O8PVY2 (space group #119), substitutional N impurity at the P site, 1 in 4; TM (remark: doubtful: it includes the strain energy of another functional's geometry); substitution energy: 9.97 eV
BiSiTe3, substitutional Sn impurity at the Bi site in a sheet, 1 in 6; r2SCAN+rVV10 (remark: doubtful: it includes the strain energy of another functional's geometry); substitution energy: 0.28 eV